r2SCAN+rVV10 gives antipolar orthorhombic (Pbca) Hf0.5Zr0.5O2 with C on 12.5% of the cation sites (stress-free, one quasi-random Hf14Zr14C4O64 cell) an average Bader charge of C of 2.37 e, an average Bader charge of Hf of 2.72 e, an average Bader charge of Zr of 2.67 e and an average Bader charge of O of -1.33 e.